Q: What does rev-vdW-DF2//r2SCAN+rVV10 give for the removal of one surface atom as AsCl3(g) on Cl-adsorbed GaAs(110) (θ = 13.3 Cl/nm², initially adsorbate-free surface) (cell area 1.35 nm²) (remark: not checked against measurements; a rebuilt layer, which a real surface needn't reach; an upper bound)?
A: The lowest removal energy found among the sites, with any ligands supplied by the surface is 2.70 eV.

Task: estimate the HSE result for a substitutional Zn impurity at the Al site adjacent to a substitutional C impurity at the O site in corundum (Al2O3) (charge -1, spin 1, about C1 symmetry, nucleus: Al with 5 O at 1.86 to 1.97 Å and 1 C at 2.07 Å, 2.07 Å from the atom with the most spin).
Answer: quadrupole coupling constant CQ(²⁷Al) -3.63 MHz, ηQ 0.55, integrated spin magnetization in the atom's Voronoi volume 0.060 electrons, PAW-sphere s spin population of the atom 0.009 electrons, p-projected spin magnetization within the atom's PAW sphere 0.020 electrons and integrated d spin density inside the atomic PAW sphere 0.013 electrons

Q: What does transition-state theory with Eckart tunneling on PW6B95-D3(BJ)//ωB97X-D3(BJ) give for the gas-phase abstraction Rh(MeCp)(chd) + O → Rh(cyclo[C(CH2)CHCHCHCH])(chd) + OH (chd: 1,3-cyclohexadiene) (remark: not checked against measurements; in ωB97M-V at 300 °C it's limited by collisions, so only an upper bound; a far lower saddle may exist; overstated, as the saddle lies below the reactants; the pair may be trapped as a complex)?
A: The base-10 logarithm of the limiting high-pressure rate constant k∞ in cm³ molecule⁻¹ s⁻¹ at 100 °C is -9.2, the base-10 logarithm of the limiting high-pressure rate constant k∞ in cm³ molecule⁻¹ s⁻¹ at 200 °C is -9.2, the base-10 logarithm of the limiting high-pressure rate constant k∞ in cm³ molecule⁻¹ s⁻¹ at 300 °C is -9.2 and the base-10 logarithm of the limiting high-pressure rate constant k∞ in cm³ molecule⁻¹ s⁻¹ at 400 °C is -9.1.

Q: What does RPBE give for migration of Al atoms through the bulk iridium lattice (remark: the same calculation in r2SCAN missed its lab check)?
A: The activation enthalpy of diffusion, including any defect formation enthalpy is 3.85 eV.

Q: What does r²SCAN give for a missing Ga atom adjacent to a substitutional S impurity at the N site in GaN (lowest-energy configuration for each charge state) (remark: not checked against measurements)?
A: The lowest eigenvalue of the elastic dipole tensor in charge state -1, with the Fermi level at the VBM (positive for lattice expansion) is 6.5 eV, the middle eigenvalue of the elastic dipole tensor, charge state -1, EF at the valence band maximum (positive for lattice expansion) is 9.8 eV and the largest principal elastic dipole component, q = -1, Fermi level referenced to and set at the VBM (positive sign for lattice dilation) is 15.6 eV.

Task: estimate the HSE06 ΔSCF on r2SCAN+rVV10 geometries result for an N atom (bonded to 2 C and Si, and to Hf of the surface; one of 2 alike) of intact adsorbed SiH2(NEt2)2 on hydroxylated monoclinic HfO2(-111) surface (2.3 terminal OH/nm², 2.3 bridging OH/nm²) (coverage 0.57 × 10¹⁴ cm⁻²) (remark: not checked against measurements).
Answer: N 1s binding energy shift with respect to N bonded to 2 C and Si in vapour-phase SiH2(NEt2)2 -0.68 eV

Task: estimate the r²SCAN result for an O vacancy near the interface of Al2O3 on In-terminated InP(001) (0.1 Å into the amorphous Al2O3 from interface 1, the upper cation-terminated (001) face of InP against Al2O3) (remark: one site in one model; one charge is only metastable; includes a wider rearrangement of the stack; the same calculation in HSE06 missed its lab check).
Answer: Fermi level position above the InP VBM where the stable charge state changes between 0 and -1 1.45 eV and Fermi level position above the InP VBM where the stable charge state changes between -1 and -2 1.76 eV

Q: What does a mean-field microkinetic model on r2SCAN+rVV10//rev-vdW-DF2 (worse than guessing on published processes) give for (111)-oriented Mo coated with Mo by thermal ALD (Mo(EtBz)2, then O3, then H2) (doses: 10 Pa for 2 s then 100 Pa for 10 s then 100 Pa for 10 s, with 5 s purges, PhEt: ethylbenzene) (remark: this model missed its lab check; the precursor already loosens a ligand as it lands; the model has no sink for the precursor's carbon, so any that stays limits growth; saturation is unsure, as dense layers rebuild the surface; near this end, growth that counts as self-limited may still rise with the dose)?
A: The ALD window start temperature (temperature scan 50 to 400 °C) is 375 °C.

Q: What does RPBE give for B_{i} migration in Fe (space group Im-3m) (ferromagnetic state, highest-energy saddle for three-dimensional migration, B–Fe coordination number 4)?
A: The Bader charge on B is -0.44 e, the V_Bader(B) is 7.7 Å^3, the μ(B) is 0.15 μB and the change in total magnetic moment relative to the perfect crystal is -0.7 μB.

Task: estimate the rev-vdW-DF2 result for H adatom on Ru(10-15) already carrying 11.8 B atoms/nm² (A = 1.35 nm²).
Answer: closest H(ads)–Ru(surf) contact 1.83 Å

Task: estimate the LAK on r2SCAN geometries result for an O atom (bonded to 3 In and 1 Zn at 1.89 to 2.25 Å) in amorphous In-Ga-Zn-O (In:Ga:Zn = 3:1:1) (sample 5, generated by quenching, no defect introduced) (remark: such values missed their lab check; a learned potential made the glass).
Answer: nuclear quadrupole coupling constant C_Q of ¹⁷O 1.48 MHz

Task: estimate the HSE06 ΔSCF on r2SCAN+rVV10 geometries result for an O atom (in HORu; bonded to H and Ru; accepting an H bond from O) of the adsorbed product of the step O-Ru(EtCp)* + H2O + H2O → O-Ru(OH)* + EtCpH + H2O (earlier: Ru(EtCp)(dmpd) binds at O-H and loses dmpd as Hdmpd; dmpd = 2,4-dimethylpentadienyl) on α-cristobalite SiO2 (101) with silanol number αOH = 4.9 nm⁻² (single silanols) (coverage 0.61 × 10¹⁴ cm⁻²) (remark: not checked against measurements; the product may have lower forms).
Answer: ΔBE(O 1s) vs. gas-phase H2O (reference O bonded to 2 H) -2.15 eV

Q: What does HSE give for a near-interface V_O–H defect in the m-HfO2(001)/a-SiO2 stack (located in the monoclinic-phase HfO2, 0.8 Å off interface #2) (remark: one site in one model; a metastable level; the passivant doesn't stay bonded at the defect; includes a wider rearrangement of the stack; its depth differs with its charge; this method missed its lab check)?
A: The thermodynamic transition level ε(+3/+2) referenced to the valence band maximum of monoclinic HfO2 is 3.85 eV.

Task: estimate the r²SCAN result for an O atom (bonded to 3 Ga; 3.16 Å from the defect) at an O vacancy holding one H (charge +1; as H on metal; the missing O was bonded to 3 Ga; nearest metals Ga at 1.9 Å, Ga at 2.2 Å, Ga at 2.2 Å, Ga at 3.2 Å and Ga at 3.4 Å) in am-Ga2O3 (remark: such values missed their lab check; a learned potential made the glass).
Answer: nuclear quadrupole coupling constant C_Q of ¹⁷O 5.77 MHz and asymmetry parameter η of the electric field gradient tensor 0.30

Task: estimate the DD-r2SCAN result for a vacancy of C next to interstitial H in 4H-SiC (space group P63mc) (on the quasi-cubic site of C, net spin 0 μB at charge +1 and 1 μB at charge 0) (remark: such barriers missed their lab check, and real ones can be far lower).
Answer: classical electron capture barrier at charge +1 from the configuration coordinate diagram 0.70 eV, Marcus activation energy for electron capture by the defect in charge state +1 0.54 eV, hole capture barrier Eb (classical, CCD, initial charge state q = 0) 1.65 eV and Marcus barrier height for hole trapping at the defect with charge 0 1.44 eV

Task: estimate the r2SCAN ΔSCF result for an O atom (neighbours Zn at 1.85 Å (which has 4 O), Zn at 1.94 Å (5 O), In at 2.16 Å (4 O); 3.3 Å from the defect) at an O vacancy holding one H (charge -1; as H on metal; the missing O was bonded to 3 In; nearest metals In at 2.1 Å, In at 2.6 Å, In at 2.6 Å, Ga at 2.6 Å and Ga at 3.1 Å) in amorphous In-Ga-Zn-O (In:Ga:Zn = 2:1:3) (remark: not checked against measurements; a learned potential made the glass; the structure isn't a minimum in HSE06; it may ionize in a larger cell; metals trap two of the electrons, and in HSE06 such forms are almost never as stable as charge +1; without the cell's charged background, about 0.2 eV higher per unit of positive charge).
Answer: O 1s BE shift vs. mean O BE of the defect-free film -0.86 eV